DFT results

* amorphous InGaZnO4, O atom (neighbours Ga at 1.84 Å (which has 4 O), Zn at 2.03 Å (4 O), Ga at 2.11 Å (6 O), Zn at 2.26 Å (5 O); 2.31 Å from the defect) at interstitial H (charge 0; as H on metal; nearest metals Zn at 1.8 Å, Ga at 2.5 Å, Ga at 2.6 Å, Ga at 2.8 Å and Zn at 2.9 Å): r²SCAN (remark: a learned potential made the glass; the structure isn't a minimum in HSE06; this form is never the stable one in HSE06) isotropic component of the ¹⁷O hyperfine tensor -33.7 MHz, ¹⁷O hyperfine tensor eigenvalue closest to zero -11.2 MHz, ¹⁷O hyperfine coupling A_yy (intermediate-magnitude principal value) -11.5 MHz, ¹⁷O hyperfine tensor eigenvalue of greatest magnitude -78.5 MHz
* gaseous Ga(nBu)Cl2: PBE0-D3(BJ) d(Ga-C), centre to ligand 1.943 angstrom, d(Ga-Cl), centre to ligand 2.137 angstrom, partial charge on the central Ga from IAO population analysis 0.82 e, QTAIM charge on the central Ga 1.47 e
* isolated neutral Mg–Rb atom pair, most stable electronic state found: scalar-relativistic r2SCAN excitation energy from the lowest to the next electron configuration found at 2.2 Å 0.29 eV, excitation energy from the lowest to the next electron configuration found at 2.4 Å 0.18 eV, excitation energy from the lowest to the next electron configuration found at 2.6 Å 0.04 eV, excitation energy from the lowest to the next electron configuration found at 2.8 Å 0.11 eV, excitation energy from the lowest to the next electron configuration found at 3 Å 0.25 eV, excitation energy from the lowest to the next electron configuration found at 3.25 Å 0.42 eV
* COOH on Co(0001): r2SCAN+rVV10//rev-vdW-DF2 (remark: the same calculation in rev-vdW-DF2 missed its lab check) formation energy E_f with respect to gaseous H2O, CH4 and H2 1.58 eV
* bixbyite In2O3 (Ia-3), interstitial Pt: r2SCAN with HSE06 band edges (remark: a further charge may be stable; a lower state may be missing) highest stable charge state 4 e, lowest value of q among the stable charge states 0.00 e
* gaseous Nb(NMe2)2, name: bis(dimethylamido)niobium: ωB97M-V//ωB97X-D3(BJ) ground-state multiplicity 4
* free-standing (101) slab of tetragonal (P42/nmc) HfO2 with 6 cation layers, Miller indices based on a 3.6 × 3.6 × 5.2 Å unit cell, unpassivated, 2 Al_Hf + 1 V_O per 45 Å² cell, Al in the surface cation layer: LDA on r2SCAN+rVV10 geometries (remark: not checked against measurements; the doped film is only metastable) ΔE_sol vs. corundum and monoclinic HfO2 0.648 eV per Al, doping-induced change in the vacuum level difference (dopant-side surface minus opposite surface) 0.10 eV
* amorphous Al2O3 with 7.2 × 10¹⁴ F atoms/cm², reaction F* + MoOCl4 → MoOFCl4* (bound by one of its O in the place of that F), 1.11 nm² supercell, gas pressure 10 Pa: transition-state theory on r2SCAN+rVV10 (remark: this method missed its lab check on sticking probabilities; includes a rearrangement of the surface; one patch of a glass that a learned potential made; the product can fall back, so it assumes a further step that takes 1 s; the slab has a lower form; with estimated vibrations) log10 of net reaction events per site per second at 150 °C, disregarding competing reactions -7.6, log10 of net reaction events per site per second at 250 °C, disregarding competing reactions -8.4, log10 of net reaction events per site per second at 350 °C, disregarding competing reactions -9.4, log10 of net reaction events per site per second at 450 °C, disregarding competing reactions -10.1
* bare Cu(111), reaction C2F3O2* → CF3* + CO2 at a full inhibitor layer of CF3COOH (bound by CF3COOH → C2O2F3* + ½ H2; 6.1 per nm²), 1.48 nm² cell: transition-state theory on optB88-vdW//r2SCAN+rVV10 (remark: r2SCAN+rVV10 missed its lab check on layers' densities and losses; faster ways of decomposing weren't searched; other bonds change too; with estimated vibrations) log10 of net reaction events per site per second at 150 °C, disregarding competing reactions -18.4, log10 of net reaction events per site per second at 250 °C, disregarding competing reactions -12.4, log10 of net reaction events per site per second at 350 °C, disregarding competing reactions -8.3, log10 of net reaction events per site per second at 450 °C, disregarding competing reactions -5.3
* gas-phase reaction Nb(CH3)3Cl2 → Nb(CH2)(CH3)Cl2 + CH4: transition-state theory on PBE0-D3(BJ) with Lindemann falloff (remark: the same calculation in ωB97M-V missed its lab check on main-group rates) log10 k (s⁻¹) at 300 °C in 100 Pa N2 0.4
* dissociative electron ionisation of an isolated SbH2(SH) molecule giving neutral SbH(SH), H⁺ and 2 outgoing electrons: r2SCAN-D4//ωB97X-D3(BJ) (remark: not checked against measurements) thermodynamic threshold (T = 0 K) 16.17 eV
* gas-phase ion-pair formation e⁻ + InMe2(NMe2) → InMe2⁺ + NMe2⁻ + e⁻: PBE0-D3(BJ)//ωB97X-D3(BJ) (remark: not checked against measurements) thermodynamic threshold (T = 0 K) 7.95 eV
* isolated neutral Re–Pt atom pair, lowest-energy state found, separate α and β spatial orbitals: scalar-relativistic CCSD(T) (remark: unlike r2SCAN's) net number of unpaired electrons at 1.3 Å 1
* H-passivated Si(100)-2×1 with each dimer atom bonded to one H, reaction Si-H* + HfCp(OMe)3 → Si-Hf(C5H5)(OMe)2* + MeOH (HfCp(OMe)3 = (cyclopentadienyl)trimethoxohafnium), 1.18 nm² supercell, gas pressure 10 Pa: transition-state theory on rev-vdW-DF2//r2SCAN+rVV10 (remark: this method missed its lab check on sticking probabilities; with estimated vibrations) log10 k_fwd (k_fwd in s⁻¹, adsorbed reactant) at 250 °C 0.4
* In1 P1, palladium-for-indium substitution (PdIn): r2SCAN+rVV10 with HSE06 band edges highest stable charge state 1 e
* gas-phase ligand-exchange intermediate (reactants NbF5 + TiCl4, products NbClF4 + TiCl3F), on the singlet surface, new bonds made with the old ones still present: PW6B95-D3(BJ)//ωB97X-D3(BJ) (remark: not checked against measurements) enthalpy relative to the separated reactants at 298 K -34.9 kJ/mol